{"formula": "amorphous HfO2-Sc2O3-ZrO2-SiO2 (molar ratio 64.5:9.3:16.4:9.8)", "xc": "r2SCAN+rVV10", "remark": "a learned potential made the glass", "electronic dielectric constant": 4.20, "static dielectric constant": 19.3}
{"formula": "amorphous Ta2O5-Al2O3-Nb2O5 (molar ratio 51:31:18)", "xc": "r2SCAN+rVV10", "remark": "a learned potential made the glass", "electronic dielectric constant": 3.89, "static dielectric constant": 14.4}
{"formula": "amorphous Al2O3-SiO2-Y2O3 (molar ratio 39.6:50.7:9.7)", "xc": "r2SCAN+rVV10", "remark": "a learned potential made the glass", "electronic dielectric constant": 2.72, "static dielectric constant": 7.65}
{"formula": "amorphous Al2O3-La2O3 (molar ratio 75:25)", "xc": "r2SCAN+rVV10", "remark": "a learned potential made the glass", "electronic dielectric constant": 3.21, "static dielectric constant": 13.2}
{"formula": "amorphous In2O3-SnO2 (41.8 mol% In2O3, balance SnO2)", "xc": "r2SCAN+rVV10", "remark": "a learned potential made the glass", "electronic dielectric constant": 4.43, "static dielectric constant": 16.1}
{"formula": "amorphous Al2O3-Y2O3 (molar ratio 50:50)", "xc": "r2SCAN+rVV10", "remark": "a learned potential made the glass", "electronic dielectric constant": 3.37, "static dielectric constant": 14.0}
{"formula": "amorphous C57B35Si8 at 2.946 g/cm³", "xc": "r2SCAN+rVV10", "remark": "a learned potential made the glass; the glass is under strong stress", "electronic dielectric constant": 14.4, "static dielectric constant": 22.1}
{"formula": "amorphous ZrO2-WO3 (molar ratio 83:17)", "xc": "r2SCAN+rVV10", "remark": "a learned potential made the glass", "electronic dielectric constant": 4.56, "static dielectric constant": 22.9}
{"formula": "amorphous Si0.69B0.31O1.46N0.26", "xc": "r2SCAN+rVV10", "remark": "a learned potential made the glass; the cells have voids", "electronic dielectric constant": 2.26, "static dielectric constant": 3.87}
{"formula": "amorphous ZnO-MgO-GeO2 (molar ratio 74:15:11)", "xc": "r2SCAN+rVV10", "remark": "a learned potential made the glass", "electronic dielectric constant": 3.80, "static dielectric constant": 11.2}
{"formula": "amorphous Si0.7Al0.24B0.06O0.44N0.94", "xc": "r2SCAN+rVV10", "remark": "a learned potential made the glass", "electronic dielectric constant": 3.56, "static dielectric constant": 8.33}
{"formula": "amorphous In2O3-SnO2 (29.1 mol% SnO2, balance In2O3)", "xc": "r2SCAN+rVV10", "remark": "a learned potential made the glass", "electronic dielectric constant": 4.49, "static dielectric constant": 16.3}